## bare monoclinic-phase HfO₂ (001) substrate, surface O atom (bonded to H and 2 Hf; donating an H bond to Br; 0.1 Å above the adsorbate-free surface's top heavy atom) beside reacted HBr (split into Br (on Hf) and H (on O)), surface coverage 0.95 nm⁻²
PBEsol ΔSCF on r2SCAN+rVV10 geometries results
remark: its lab check passed, but had no case like this; the surface is metastable, as it has a lower form; other products may be lower
O 1s XPS binding energy referred to the vacuum level of the surface before adsorption and calibrated to a single measured peak: 537.48 eV
E_B(O 1s) − E_B(substrate O 1s): 1.30 eV

## dehydrated amorphous SiO₂ with strained, exposed Si sites and 1.4 free OH/nm², surface O atom (bonded to Si, and to O of the adsorbate; 0.5 Å below the adsorbate-free surface's top heavy atom) beside adsorbed atomic O, surface coverage 0.69 nm⁻²
PBEsol ΔSCF on r2SCAN+rVV10 geometries results
remark: its lab check passed, but had no case like this; one small patch, and a learned potential made the glass; the surface is metastable, as it has a lower form; a bond of the surface opens; less sure, as electrons probably drifted into a level that the hole pulls down
O 1s XPS binding energy referred to the vacuum level of the surface before adsorption and calibrated to a single measured peak: 539.53 eV
E_B(O 1s) − E_B(substrate O 1s): 1.35 eV

## amorphous Al2O3 with 7.2 OH per nm², surface O atom (bonded to 3 Al, and to Hf of the adsorbate; 1.8 Å below the adsorbate-free surface's top heavy atom) beside intact adsorbed HfF4, coverage 0.90 per nm²
r2SCAN ΔSCF on r2SCAN+rVV10 geometries results
remark: its lab check passed, but had no case like this; one small patch, and a learned potential made the glass; the surface is metastable, as it has a lower form; a bond of the surface opens
O 1s XPS binding energy referred to the vacuum level of the surface before adsorption and calibrated to a single measured peak: 536.02 eV
E_B(O 1s) − E_B(substrate O 1s): -0.01 eV
initial-state contribution to the O 1s core-level shift relative to the substrate peak: -0.05 eV
O 1s XPS shift due to final-state effects, measured from the substrate's own peak: 0.04 eV